Computed values

[r²SCAN] IrNiLa (space group C2/m, #12): spectral reflectance R(λ) at 450 nm = 55 %, spectral reflectance R(λ) at 550 nm = 58 %, spectral reflectance R(λ) at 633 nm = 58 %, spectral reflectance R(λ) at 650 nm = 58 %
[r2SCAN+rVV10] C14H7Cl2FN2O3 (space group P-1): volume = 11.1 Å³/atom
[r²SCAN] AuPd3Sr6 (space group P21/m, #11): Fermi-level density of states = 0.47 per eV per atom
[r2SCAN+rVV10] Tl5PaS4 (space group C2/m): absolute value of the spin moment μ_S at the Pa site (SOC included) = 0.78 Bohr magnetons